{"compound": "Co4YB4", "space_group": "P4_2/n, tetragonal", "method": "DFT (r2SCAN)", "mean Bader charge (Y) [e]": 1.81, "mean Bader charge (Co) [e]": -0.05, "mean Bader charge (B) [e]": -0.40}
{"compound": "ZrNiPr2O6", "space_group": "P2_1/c, monoclinic", "method": "r²SCAN+U", "mean Bader charge (Pr) [e]": 2.21, "mean Bader charge (Ni) [e]": 1.33, "mean Bader charge (Zr) [e]": 2.58, "mean Bader charge (O) [e]": -1.39}
{"compound": "Al9Co3Nd2", "space_group": "Cmcm, orthorhombic", "method": "DFT (r2SCAN)", "mean Bader charge (Nd) [e]": 1.19, "mean Bader charge (Co) [e]": -3.05, "mean Bader charge (Al) [e]": 0.75}
{"compound": "Sn5Se6", "space_group": "C2/m, monoclinic", "method": "r²SCAN+rVV10", "mean Bader charge (Sn) [e]": 0.99, "mean Bader charge (Se) [e]": -0.83}